Calculated properties

## PdAl2 in Fm-3m, Pb substituting for Pd, 1 in 16
optB88-vdW results
remark: doubtful
density of states within about 0.4 eV of the Fermi level: 0.340 states/eV per atom

## In5Ga3 in Fmmm
HSE06 results
density of states within about 0.4 eV of the Fermi level: 0.396 states/eV per atom

## TaNb3N5 in Cm
PBEsol results
density of states within about 0.4 eV of the Fermi level: 0.225 states/eV per atom
energy of mixing from Ta4N5 and Nb4N5 in the I4/m structure: -6.278 meV/atom

## Pd8CrCu23 in P4/mmm
PBEsol results
density of states within about 0.4 eV of the Fermi level: 0.411 states/eV per atom
spin polarisation near the Fermi level: 18.14 %
largest spin moment on one atom: 2.937 μB

## Ta2VMn2Co in Cmcm
GAM results
density of states within about 0.4 eV of the Fermi level: 1.397 states/eV per atom
energy of mixing from Ta2VMn3 and Ta2VCo3 in the P63/mmc structure: 76.27 meV/atom

## TiMo3S7Se in Pm
LDA results
density of states within about 0.4 eV of the Fermi level: 0.329 states/eV per atom

## ZrTi2N in Cmmm, Sn dopant on a Ti site, 1 in 18
r²SCAN results
density of states within about 0.4 eV of the Fermi level: 0.594 states/eV per atom

## Sr2MgRhO6 in R-3, Na dopant on a Sr site, 1 in 6
PBEsol+SOC results
remark: not the ground state; doubtful
density of states within about 0.4 eV of the Fermi level: 0.553 states/eV per atom
net spin moment of the cell: 1.931 μB
largest spin moment on one atom: 0.940 μB
largest orbital moment on one atom, in size: 0.020 μB